gas-phase ion-pair formation e⁻ + SiCl(NHMe) → Si(NHMe)⁺ + Cl⁻ + e⁻ | CCSD(T)//ωB97X-D3(BJ) (remark: not checked against measurements) | reaction threshold energy from thermochemistry at 0 K: 7.58 eV
O⁻ + SiCl₂⁺ ion-pair channel of gas-phase SiOCl₂ under electron impact | ωB97M-V//ωB97X-D3(BJ) (remark: not checked against measurements) | reaction threshold energy from thermochemistry at 0 K: 13.50 eV
gas-phase dissociative electron attachment e⁻ + Rh(acac)(C2H4) → Rh(C2H4) + acac⁻, acac: acetylacetonato | r²SCAN-D4//ωB97X-D3(BJ) (remark: not checked against measurements) | reaction threshold energy from thermochemistry at 0 K: 0.92 eV
H⁻ + RuH(CO)₂⁺ ion-pair channel of gas-phase RuH₂(CO)₂ under electron impact | PBE0-D3(BJ)//ωB97X-D3(BJ) (remark: not checked against measurements) | reaction threshold energy from thermochemistry at 0 K: 9.67 eV
gas-phase dissociative electron attachment e⁻ + GeCl3(OiPr) → GeCl3⁻ + OiPr | ωB97M-V//ωB97X-D3(BJ) (remark: not checked against measurements) | reaction threshold energy from thermochemistry at 0 K: -0.19 eV
gas-phase ion-pair formation e⁻ + As(SiMe3)Cl2 → As(SiMe3)Cl⁺ (rearranged) + Cl⁻ + e⁻ | CCSD(T)//ωB97X-D3(BJ) (remark: not checked against measurements) | reaction threshold energy from thermochemistry at 0 K: 7.49 eV
gas-phase dissociative ionization e⁻ + InBr3(SMe2) → InBr2(SMe2) + Br⁺ + 2 e⁻ | B2GP-PLYP-D3(BJ)//ωB97X-D3(BJ) (remark: not checked against measurements) | reaction threshold energy from thermochemistry at 0 K: 15.10 eV
GaHCl + F⁻ channel of DEA to gaseous GaHFCl | B2GP-PLYP-D3(BJ)//ωB97X-D3(BJ) (remark: not checked against measurements) | reaction threshold energy from thermochemistry at 0 K: 2.09 eV
the gas-phase dissociative electron attachment e⁻ + GeEtCl → GeCl⁻ + C2H5 | PBE0-D3(BJ)//ωB97X-D3(BJ) (remark: not checked against measurements) | reaction threshold energy from thermochemistry at 0 K: 1.14 eV
dissociative electron attachment to gas-phase AsCl₂(SH) producing AsCl₂⁻ and SH | PBE0-D3(BJ)//ωB97X-D3(BJ) (remark: not checked against measurements; a ground state's spin is unsure) | reaction threshold energy from thermochemistry at 0 K: 0.83 eV
gas-phase dissociative ionization e⁻ + SnMe2F → SnMe2 + F⁺ + 2 e⁻ | r²SCAN-D4//ωB97X-D3(BJ) (remark: not checked against measurements) | reaction threshold energy from thermochemistry at 0 K: 21.74 eV
dissociative attachment (e + OF → O + F⁻, gas phase) | PBE0-D3(BJ)//ωB97X-D3(BJ) (remark: not checked against measurements) | reaction threshold energy from thermochemistry at 0 K: -0.95 eV